Calculated properties

compound; space group; functional; N(E) within ~0.4 eV of EF [states/eV per atom]
Sr3CaAu2Zn6; Pm; r2SCAN; 0.574